| crystal | space group | case | functional | remark | ionization energy [eV] |
|---|---|---|---|---|---|
| LiCrSe2 | - | (11-20) film, about 7 Å thick ({110} on the underlying cubic axes), with Na for the outermost Li | hybrid DFT (HSE06) | - | 4.6 |
| (100) tetragonal Y2NBi surface | No. 129 | 9.0 Å slab | hybrid DFT (HSE06) | - | 3.4 |
| PtS2 (platinum disulfide) | - | neutral sulfur monovacancy (V(S)) in a sheet, periodic cell with 36 atoms | HSE12 | doubtful | 6.4 |
| (010) orthorhombic Cs2NiPo2 surface | No. 71 | 4.2 Å slab | HSE12 | - | 3.7 |
| Sn3S4Se2 | - | neutral sulfur-on-selenium antisite defect (S(Se)) in a sheet, periodic cell with 36 atoms | DFT-PBEsol | doubtful | 6.3 |
| TlCuHfS3 | Cmcm | (110) surface, 10.6 Å film | sX-LDA | - | 5.7 |
| Tl4SSe | C2/m | (010) surface, 4.4 Å film | DFT-PBEsol | - | 4.4 |
| monoclinic Hf2VSnSe8 | No. 10 | isolated sheet, 1 layer thick | HSE06+D3(BJ) | not the ground state | 5.9 |
| Al2S3 | C2/m | (100) surface, 22.3 Å film | LAK | - | 6.6 |
| (010) orthorhombic Ag2SnTe3 surface | No. 43 | 13.5 Å slab | hybrid DFT (HSE06) | - | 5.4 |
| orthorhombic GeS2 (germanium disulfide) | No. 43 | (100) facet, 9.2 Å slab | hybrid DFT (HSE06) | - | 6.3 |
| Sr5Se4Te | I4/m | (100) surface, 19.9 Å film | DFT (r2SCAN) | - | 4.6 |
| (100) tetragonal AgCd2GaO4 surface | No. 121 | 7.7 Å slab | r2SCAN+D3(BJ) | - | 6.9 |
| CaAgSb | Pnma | (010) surface, 6.8 Å film | hybrid DFT (HSE06) | - | 4.4 |
| CdHgSSe | P3m1 | (11-20) surface, 6.3 Å film | DFT-PBEsol | - | 5.8 |
| γ-TeO2 | P212121 | (100) surface, 4.3 Å film | DFT-PBEsol | - | 6.1 |